Be2Zn3S4Se (space group I-4m2); DFT-HSE06; lowest optical phonon at the zone centre (negative if imaginary): 73.51 cm⁻¹
Sr$_{2}$Cu (space group Pnnm), on the lattice of Sr2Au; HISS; lowest optical phonon at the zone centre (negative if imaginary): 31.97 cm⁻¹